Calculated properties

Q: What does revPBE+D3(BJ) give for Zn substituting for B in BN (F-43m) (12.5% Zn) (remark: doubtful)?
A: The total spin magnetic moment of the cell is 0.499 μ_B and the largest local spin magnetic moment μ_spin is 0.114 μ_B.

Task: estimate the DFT-PBE result for the (001) surface of InBi (P4/nmm) (14.6 Å film).
Answer: surface energy γ 0.2 J/m^2

Task: estimate the DFT-PBEsol result for In3GaP3As (P1).
Answer: volume 25 Å³/atom

Q: What does MACE-MPA-0 (machine-learned potential) give for a sheet of In3GaSe4?
A: The average in-plane Young's modulus Y2D is 51.64 N/m and the mixing enthalpy ΔH_mix with respect to InSe and GaSe in the same 2D structure is 9.623 meV/atom.